DFT results

We ran HSE06 hybrid DFT on C32H20Co2N2O8 in C2/m, #12 and found that its calculated band gap is 2.83 eV.

When Pd5Pt6Ga in Immm, #71 is calculated with r2SCAN meta-GGA, the electrons per atom (filled shells, Pd 4d) is 9.2, the band centre from the Fermi level (filled shells, Pd 4d) is -2.82 eV, the electrons per atom (filled shells, Pt 5d) is 9.0, the band centre from the Fermi level (filled shells, Pt 5d) is -3.15 eV, the electrons per atom (filled shells, Ga 4s) is 1.1 and the band centre from the Fermi level (filled shells, Ga 4s) is -7.57 eV.

When K3Tl(SeO3)2 in P-3, #147 is calculated with r2SCAN shifted to the HSE06 gap+SOC, the refractive index at 589 nm (across c) is 1.89 and the refractive index at 589 nm (along c) is 1.77.

When Ce8VS17 in C2/m is calculated with r2SCAN meta-GGA, the nearest neighbours (V–S) is 2.34 Å and the nearest neighbours (Ce–S) is 2.76 Å.